Calculated properties

* C13H9BF2N2O [Cc]: r²SCAN+rVV10 E(VB) − E(VB−1) 0.02 eV
* LiBBr₄ [P4̄2c, tetragonal]: r²SCAN+rVV10 E(VB) − E(VB−1) 0.12 eV
* La2HgO2S2 [P42/nmc]: DFT-r2SCAN E(VB) − E(VB−1) 0.00 eV
* InRhNbLi [F4̄3m, cubic]: DFT-r2SCAN E(VB) − E(VB−1) 1.74 eV
* C9H10N2O4S [P21]: r²SCAN+rVV10 E(VB) − E(VB−1) 0.00 eV
* HgAg₂O₂ [P4₃2₁2, tetragonal]: DFT-r2SCAN E(VB) − E(VB−1) 0.13 eV
* SbCl₂F₅ [P1̄, triclinic]: r²SCAN+rVV10 E(VB) − E(VB−1) 0.02 eV
* RbNTeO3F4 [P-1]: DFT-r2SCAN E(VB) − E(VB−1) 0.00 eV